Simulation summary

With r2SCAN on HSE06 geometries, we obtain for Re on Al's site in wurtzite AlN [P63mc] (charge +2, spin 1, about C3v symmetry, nucleus: N with 4 Al at 1.87 to 1.90 Å, 3.72 Å from the atom with the most spin, mean of 6 alike) (remark: in a test radical the isotropic part was over 25% off the all-electron value) an isotropic ¹⁴N hyperfine coupling a of 0.50 MHz and an axial ¹⁴N hyperfine coupling b (A∥ = a + 2b) of 0.12 MHz.